Simulation summary

unsupported 5-cation-layer ZrO2 (-111) slab cleaved from the monoclinic P21/c phase, 2×1 surface cell, no adsorbates
functional: r2SCAN+rVV10
remark: not checked against measurements
surface stress along the cell's 13.52 Å edge (positive if tensile): 3.62 N/m
surface stress perpendicular to the cell's 13.52 Å edge (positive if tensile): 2.20 N/m
magnitude of the shear surface stress along the cell's 13.52 Å edge: 0.17 N/m